| formula | symmetry | system | theory | remark | result | expt. |
|---|---|---|---|---|---|---|
| LaTi4Pd2 | Pmmn, no. 59 | - | r2SCAN | - | atomic volume 19.5 Å3/atom | - |
| MnCrSiO4 | Pnma, no. 62 | - | r²SCAN+U | - | atomic volume 11.4 Å3/atom | - |
| B5C36N5 | P1 | compare: mixture | BEEF-vdW against the same mixture relaxed again | - | reaction energy for formation from competing phases with the BEEF-vdW functional 46 meV per atom | - |
| Ca6BiO8 | Fm-3m, no. 225 | - | r2SCAN | - | bulk modulus B 100 GPa | - |
| ScHf3N5 | R-3m, no. 166 | - | r2SCAN | - | magnetization M 0.00 μB/atom | - |
| Cu3Al2CrO6 | C2/m, no. 12 | - | r²SCAN+U | - | bulk modulus B 180 GPa | - |
| BaCa3TiAs4 | P-43n | - | HSE06 | - | calculated electronic band gap 1.86 eV | - |
| Bi2Mn2O3S2 | I4/mmm, no. 139 | - | r²SCAN+rVV10 | - | density 7.43 g/cm³; cohesive energy (E_coh) 4.25 eV atom⁻¹ | - |
| CaNiAl2 | Cmcm | - | r2SCAN | - | enthalpy of formation -0.50 eV atom⁻¹ | - |
| InSbTe | R-3m, no. 166 | - | r²SCAN+rVV10 | - | calculated electronic band gap 0.00 eV | - |
| CuTaWO7 | C2/c | - | r²SCAN+rVV10 | - | enthalpy of formation -2.16 eV atom⁻¹ | - |
| Al2MoO5 | C2/c, no. 15 | - | r2SCAN | - | calculated electronic band gap 0.00 eV | - |
| AgTiVO5 | C2/m, no. 12 | - | r2SCAN | - | magnetization M 0.00 μB/atom | - |
| BeB2O4 | Pc | - | derived from r²SCAN and from AFQMC on cohesion (with the RPA's size correction) | - | atomization energy per unit volume calculated with AFQMC 0.929 eV/Å³ | - |
| BiTi11N11 | P4/nmm, no. 129 | (001) surface plane | r2SCAN | - | specific surface energy 0.37 J m⁻² | - |
| Li3CoMnGaMo2O8 | P2, no. 3 | - | r²SCAN+U | - | enthalpy of formation -1.97 eV atom⁻¹ | - |
| Ba2NiPdO5 | C2/m | - | r²SCAN+U | - | density 6.61 g/cm³; ΔE vs. competing phases 67 meV per atom; DOS at EF 0.13 per eV per atom | - |
| Ca3Ti2VN6 | P-3m1, no. 164 | - | r2SCAN | - | bulk modulus B 194 GPa | - |
| Sn3BN5 | Pbam | - | r2SCAN | - | atomic volume 11.5 Å3/atom | - |
| LiFe3Ni3SiP3 | P-6m2, no. 187 | - | r2SCAN | - | density 5.96 g/cm³; cohesive energy (E_coh) 4.53 eV atom⁻¹; DOS at EF 0.457 per eV per atom | - |
| Ba2Sr3(BO3)3Cl | C2221, no. 20 | - | G0W0 with spin-orbit coupling | - | calculated electronic band gap 6.58 eV | - |
| pyrochlore Mn2Sb2O7 | - | - | r²SCAN+U | - | density 5.89 g/cm³; ΔE vs. competing phases 33 meV per atom | - |
| Mg3CrTi2N6 | P2/c, no. 13 | - | PBEsol | - | atomic volume 9.4 Å3/atom | - |
| E-phase TiNiSi | - | (210) surface plane, no spin | r2SCAN | - | work function φ 4.61 eV | - |
| β-AgIO3 | - | - | HSE06 | - | calculated electronic band gap 3.83 eV | AgIO3 (Pca21): band gap 3.4 eV (approximate value) |
| MgVMo3N6 | P-31m, no. 162 | (11-23) surface plane | r2SCAN | - | specific surface energy 2.22 J m⁻² | - |
| Nb8Si | C2/m, no. 12 | - | PET-MAD, harmonic, on a structure that the potential relaxed and DFT didn't | - | lowest Γ-point optical phonon frequency from a machine-learned potential (negative if imaginary) 30 cm⁻¹; ML-potential frequency of the top Gamma-point phonon excluding the LO shift 384 cm⁻¹; minimum phonon frequency over cell-doubling q-points with a machine-learned interatomic potential (negative values denote imaginary frequencies) 10 cm⁻¹; wavenumber of the largest imaginary mode from a machine-learned force field (written as negative, 0 if absent) 0 cm⁻¹; phonon ω_max (MLIP) 387 cm⁻¹; ⟨ωph⟩ (ML potential) 171 cm⁻¹ | - |
| MnSn(PO4)2 | P21/m | (010) surface | r²SCAN+U | - | ionisation energy 6.90 eV | - |
| Sc4Ni2In3Si | Pmc21 | - | r2SCAN | - | atomic volume 19.1 Å3/atom | - |
| Cu2TiO3(SeO3) | P-1, no. 2 | - | r²SCAN+rVV10 | the magnetic order is undecided | largest site-resolved magnetic moment 0.69 Bohr magnetons; saturation magnetic polarisation Js 0.20 T; energy advantage of parallel spin alignment over the best alternative arrangement 0.0 meV per magnetic atom | - |
| SrGaSn5 | C2/m, no. 12 | - | r2SCAN | - | enthalpy of formation -0.18 eV atom⁻¹ | - |
| CoNbTe2 | P21/c, no. 14 | - | r²SCAN+rVV10 | - | modulus of elasticity in shear 18 GPa; Young's modulus 48 GPa | - |